| compound | space group | case | method | remark | result |
|---|---|---|---|---|---|
| rhombohedral Rb3In3RhO8 | R-3m, No. 166 | - | r²SCAN | - | effective density of states in the valence band at 300 K 2.2e+20 cm⁻³; VB1–VB2 splitting in the spin channel of the VBM 0.00 eV; energy distance to the opposite-spin VBM 0.21 eV |
| trigonal CoTiWO6 | P-31c, No. 163 | - | r2SCAN+U | - | magnitude of m_s(Co) with SOC 2.65 Bohr magnetons |
| rhombohedral Pu2SeF4 | R-3m, No. 166 | - | r²SCAN | - | electron band mass 4.80 mₑ |
| orthorhombic Ta3IrN | Cmcm, No. 63 | - | r²SCAN | - | DOS(E_F) (with SOC) 0.62 per eV per atom; cohesive energy with SOC 7.59 eV/atom |
| trigonal KLa(SO4)2·H2O | P3221, No. 154 | - | r²SCAN | - | energy separation between the two lowest conduction bands 0.00 eV; effective mass of holes 12 mₑ; effective hole mass for density of states calculations 16 mₑ; effective density of states in the valence band at 300 K 1.7e+21 cm⁻³; energy separation ΔE to the next valence band 0.00 eV |
| orthorhombic Sr3IrCu | Pmmn, No. 59 | - | r²SCAN | - | formation energy from the elements -0.12 eV/atom |
| tetragonal VPt14Zn | P4/mmm, No. 123 | - | r²SCAN | - | V/N 15.0 Å³ per atom |
| tetragonal Fe2Al3 | I4/mmm, No. 139 | - | r²SCAN | - | compression modulus 124 GPa |
| orthorhombic Na2CaCdAs2 | Pmc21, No. 26 | - | r2SCAN shifted to the HSE06 gap | - | long-wavelength limit of the optical refractive index n_∞ 3.05; high-frequency relative permittivity 9.31; refractive index at a wavelength of 589 nm 3.56; birefringence in the long-wavelength limit 0.077; birefringence Δn at 589 nm 0.110; direct absorption edge (α = 1 μm⁻¹) 0.98 eV |
| orthorhombic Ac(SeO3)Cl | Pnma, No. 62 | - | r²SCAN | - | formation energy relative to the convex hull 29 meV per atom; cohesive energy (E_coh) 4.88 eV/atom; calculated density 4.74 g cm⁻³; ΔH_f (incl. SOC) -2.229 eV/atom |
| tetragonal FeSi2 | - | - | r²SCAN | - | imaginary part of the interband dielectric function at 0.5 eV 24; imaginary part of the interband dielectric function at 0.75 eV 20; imaginary part of the interband dielectric function at 1 eV 11; imaginary part of the interband dielectric function at 1.25 eV 8.8; imaginary part of the interband dielectric function at 1.5 eV 7.9; imaginary part of the interband dielectric function at 2 eV 16 |
| orthorhombic SrPtIn4 | Pmma, No. 51 | - | r²SCAN | - | imaginary part of the interband dielectric function at 3 eV 13; imaginary part of the interband dielectric function at 5 eV 5.0 |
| tetragonal YCoSb2 | P4/nmm, No. 129 | 121Sb Mössbauer spectrum | r²SCAN | - | mean isomer shift δ with respect to InSb 0.17 mm/s |
| SrRuVO6 | P3 | - | r²SCAN | - | mean local plus induced spin moment per Ru atom 3 Bohr magnetons |
| monoclinic C6H20N2S6 | P2/c, No. 13 | - | r2SCAN+rVV10 | - | energy separation ΔE to the next valence band 0.00 eV |
| orthorhombic ScMoB3 | Cmcm, No. 63 | - | r²SCAN | - | reflectance at a wavelength of 450 nm 46 %; reflectance at a wavelength of 550 nm 52 %; reflectance at a wavelength of 633 nm 54 %; reflectance at a wavelength of 650 nm 55 % |
| rhombohedral Ag2TeCl6 | R-3, No. 148 | - | r2SCAN+rVV10 | - | nearest-neighbour bond length d(Te–Cl) 2.56 Å; nearest-neighbour bond length d(Ag–Cl) 2.65 Å |
| triclinic FeSbO2Cl | P1, No. 1 | - | r2SCAN+U+rVV10 | - | average volume of iron atoms by Bader partitioning 10.6 Å3; average volume of antimony atoms by Bader partitioning 18.9 Å3; average volume of oxygen atoms by Bader partitioning 12.7 Å3; average volume of chlorine atoms by Bader partitioning 25.3 Å3 |
| hexagonal Ti5Ta | P-62m, No. 189 | - | r²SCAN | elastically unstable | elastic stiffness constant C11 135 GPa; elastic stiffness constant C12 165 GPa; elastic stiffness constant C13 84.5 GPa; elastic stiffness constant C33 221 GPa; elastic stiffness constant C44 34.9 GPa |
| Ti2Pt9Zn | P4/mmm | - | r²SCAN | - | (ρλ)_max (worst transport axis) 17.0 ×10⁻¹⁶ Ω m² |
| monoclinic BiF5 | C2/c, No. 15 | - | r2SCAN+rVV10 | - | m_h* (6° from a*) 13 mₑ; hole effective mass at 6 degrees from the crystallographic c direction 30 mₑ; hole effective mass along b 33 mₑ |
| triclinic C10H12Cl4MnN2 | P-1, No. 2 | - | r2SCAN+rVV10 shifted to the HSE06 gap | - | long-wavelength limit of the optical refractive index n_∞ 1.69; high-frequency relative permittivity 2.87; refractive index at a wavelength of 589 nm 1.73; birefringence in the long-wavelength limit 0.182; birefringence Δn at 589 nm 0.197; Abbe number (ν_d) 31 |
| orthorhombic Cs2MgS2 | Ibam, No. 72 | - | r2SCAN+rVV10 shifted to the HSE06 gap | - | n (E ∥ a, λ = 589 nm) 1.95; b-axis refractive index at 589 nm 1.94; index of refraction along c at a wavelength of 589 nm 1.96 |
| triclinic C10H8CdClN3O2 | P-1, No. 2 | - | r2SCAN+rVV10 | - | nearest-neighbour bond length d(C–H) 1.08 Å; nearest-neighbour bond length d(C–O) 1.26 Å; nearest-neighbour bond length d(C–N) 1.33 Å; first-neighbor distance r(N–N) 1.34 Å; nearest-neighbour bond length d(Cd–N) 2.30 Å; nearest-neighbour bond length d(Cd–Cl) 2.58 Å |
| SrNi2RhGa4 | R-3m | - | r²SCAN | - | ⟨q_Bader⟩(Sr) 1.34 e; ⟨q_Bader⟩(Ni) -0.42 e; ⟨q_Bader⟩(Rh) -0.75 e; ⟨q_Bader⟩(Ga) 0.06 e |
| Y2FeIr4P3 | P-4m2 | - | r²SCAN | - | 4d orbital population per Y atom (occupied states) 2.2; centroid of the occupied Y 4d PDOS (E_F = 0) -3.18 eV; 3d orbital population per Fe atom (occupied states) 6.6; centroid of the occupied Fe 3d PDOS (E_F = 0) -3.03 eV; 5d orbital population per Ir atom (occupied states) 7.9; centroid of the occupied Ir 5d PDOS (E_F = 0) -3.80 eV |
| Cu2OF2 | Fddd | - | r²SCAN | - | V/N 14.6 Å³ per atom |
| trigonal MnBr2 | P-3m1, No. 164 | - | r2SCAN+U+rVV10 | - | 3d orbital population per Mn atom (occupied states) 5.2; band center ε_3d − E_VBM of occupied Mn states -3.28 eV; 4p orbital population per Br atom (occupied states) 5.6; band center ε_4p − E_VBM of occupied Br states -2.26 eV |
| MnRhPtZn | F-43m | - | r²SCAN | - | V/N 14.0 Å³ per atom |
| MnCo10B3 | Fm-3m | - | r²SCAN | - | V/N 10.0 Å³ per atom |
| CoNi4Pt3 | C2/m | - | r²SCAN | - | ⟨q_Bader⟩(Co) 0.40 e; ⟨q_Bader⟩(Ni) 0.24 e; ⟨q_Bader⟩(Pt) -0.45 e |
| tetragonal TlAg2GaS4 | I-4, No. 82 | - | r²SCAN | - | electron band mass 0.12 mₑ |